Calculated properties

NiGeWO₆ (Pbcn) | r2SCAN+U | average volume per atom: 10 Å3/atom
MnRhSi (Pnma), (101) surface | r2SCAN | specific surface energy: 1.7 J m-2
AgTmKO₂ (P2₁/m) | r2SCAN (remark: 4f moments left out) | magnetic moment: 0.0 μB per atom
Ti₃Al₂O₅ (P3̄), spin polarization neglected | r2SCAN+U | D_calc: 4.31 g cm⁻³ | total DOS at the Fermi energy: 0.469 per eV per atom